Relaxed structures from a DFT study of the aqueous cleavage of the Si-As bond of SiH2(OH)-AsH2 (a cluster model of arsenic-doped silicon) by water (helped by NH3); 3 further explicit waters

They can include metastable forms and fragments. Learned potentials proposed many of the starting structures.

The reactants' complex (1 As, 16 H, 1 N, 5 O and 1 Si atoms, singlet), relaxed in B3LYP-D4 in a continuum of water:
24
pbc="F F F"
O -0.961 0.614 0.28
Si -2.093 1.722 -0.029
As -1.674 3.077 -1.958
O 1.138 -3.129 0.42
N 1.133 0.287 -1.337
O 0.829 0.752 2.223
O -1.334 -1.986 0.34
O 2.642 -0.834 0.831
H 0.246 0.451 -0.753
H -2.262 2.691 1.097
H -3.437 1.112 -0.269
H -1.327 1.877 -2.837
H -0.217 3.327 -1.579
H 1.122 -3.775 1.142
H -1.236 -0.984 0.3
H 1.854 -0.111 -0.698
H 1.462 1.172 -1.735
H 0.943 -0.371 -2.099
H 0.444 0.354 3.018
H 0.1 0.723 1.534
H 0.221 -2.748 0.395
H -1.826 -2.226 -0.459
H 2.062 -0.299 1.423
H 2.172 -1.697 0.75

The products' complex (1 As, 16 H, 1 N, 5 O and 1 Si atoms, singlet), relaxed in B3LYP-D4 in a continuum of water:
24
pbc="F F F"
O 0.092 -0.732 2.432
Si 0.481 -1.897 1.306
As -3.128 -0.547 -0.684
O 1.425 -1.373 0.12
N 0.449 -0.01 -1.894
O -1.053 1.489 1.293
O 1.009 2.363 -0.318
O 2.968 0.715 0.535
H -3.744 -1.72 0.066
H 1.12 -2.961 2.135
H -0.798 -2.446 0.755
H -2.528 -1.431 -1.77
H -4.395 -0.259 -1.481
H 2.41 -0.122 0.435
H 0.834 -0.634 -1.081
H 0.536 0.977 -1.597
H -0.536 -0.227 -2.072
H 0.985 -0.158 -2.754
H -0.328 0.088 2.066
H -1.689 1.071 0.681
H 1.802 1.877 0.038
H -0.35 1.865 0.711
H 3.166 0.78 1.481
H 1.27 3.292 -0.402

An intermediate (1 As, 16 H, 1 N, 5 O and 1 Si atoms, singlet), relaxed in B3LYP-D4 in a continuum of water:
24
pbc="F F F"
O 0.544 -1.551 -0.014
Si 0.526 -1.002 -1.67
As 0.462 -0.307 -4.292
O -1.53 1.195 2.669
N -1.813 -1.285 1.334
O -0.156 0.51 -1.269
O 0.488 1.886 0.957
O 2.227 -0.097 1.723
H 1.19 -1.098 0.572
H -0.362 -2.11 -2.106
H 1.995 -1.082 -1.893
H -0.967 0.235 -4.423
H 1.062 1.104 -4.244
H -0.789 1.536 2.111
H -1.159 1.113 3.561
H -1.756 -0.396 1.885
H -1.981 -2.074 1.967
H -0.901 -1.429 0.806
H -0.297 1.064 -2.052
H 0.241 1.442 0.101
H 0.716 2.801 0.733
H -2.591 -1.224 0.669
H 1.733 0.728 1.506
H 3.118 0.041 1.369

An intermediate (1 As, 16 H, 1 N, 5 O and 1 Si atoms, singlet), relaxed in B3LYP-D4 in a continuum of water:
24
pbc="F F F"
O -0.521 -1.613 -0.793
Si 0.893 -2.227 -0.202
As -0.532 0.141 -3.573
O 1.826 -1.079 0.526
N 0.93 1.486 -0.569
O -2.499 -0.46 0.724
O 1.008 0.002 2.82
O -0.902 1.533 1.592
H -0.486 -1.031 -1.626
H 1.717 -2.768 -1.304
H 0.499 -3.268 0.773
H -0.944 1.575 -3.216
H 0.924 0.562 -3.806
H -1.376 2.273 1.999
H 0.44 1.148 -1.426
H 0.231 1.67 0.184
H 1.462 2.335 -0.785
H 1.558 0.732 -0.244
H -1.828 -0.915 0.159
H -1.592 0.878 1.302
H 1.539 -0.734 1.421
H 0.277 0.583 2.494
H -3.209 -0.206 0.116
H 0.587 -0.619 3.434

An intermediate (1 As, 16 H, 1 N, 5 O and 1 Si atoms, singlet), relaxed in B3LYP-D4 in a continuum of water:
24
pbc="F F F"
O -0.035 -0.083 1.505
Si 1.603 0.347 1.362
As 2.218 -0.122 3.753
O -1.779 -1.385 -0.156
N 0.746 -1.365 -2.008
O -0.751 2.428 -1.032
O -2.441 0.523 -1.992
O 1.242 0.717 -0.499
H -0.27 -0.34 2.41
H 1.991 1.776 1.482
H 2.592 -0.641 0.859
H 1.578 -1.507 3.871
H 1.032 0.574 4.424
H -2.511 -1.666 0.412
H -1.144 -0.924 0.447
H 0.598 -1.13 -2.993
H -0.118 -1.795 -1.666
H 1.476 -2.08 -1.978
H -1.417 1.806 -1.427
H -0.53 3.052 -1.74
H -2.274 -0.193 -1.327
H -3.382 0.739 -1.903
H 1.052 -0.114 -1.114
H 0.524 1.387 -0.691
